{"formula": "ordered In₀.₅Al₀.₅N", "sg": "P3m1, #156", "case": "[0001] axis strained uniaxially by -1%", "xc": "HSE06@PBE", "calculated minimum direct band gap [eV]": 2.000, "measured": "In0.5Al0.5N (alloy, wurtzite, P63mc): optical gap 2.56 eV (film, sputtered on sapphire, degenerate n-type 10^20-10^21 cm-3, Burstein-Moss shifted)"}
{"formula": "GaAlAsSb", "sg": "R3m", "xc": "LDA", "lowest zone-center optical phonon frequency (negative if imaginary) [cm⁻¹]": 57.27}
{"formula": "ordered Ga₀.₅Al₀.₅N", "sg": "Pmn2₁, #31", "case": "pressure: 2 GPa", "xc": "PBEsol", "cell parameter a [Å]": 3.136, "unit cell dimension b [Å]": 5.429, "cell parameter along the c axis [Å]": 5.075, "density ρ [g/cm^3]": 4.793, "average nearest-neighbor distance ⟨d_NN⟩ [Å]": 1.896, "shortest N nearest-neighbour distance [Å]": 1.880}
{"formula": "ZnSe", "sg": "P3m1", "xc": "revPBE", "harmonic mean of the directional hole effective masses [mₑ]": 0.253, "measured": "ZnSe (phase not stated): hole mass 0.6 m_e (300 K, zincblende and wurtzite not distinguished)"}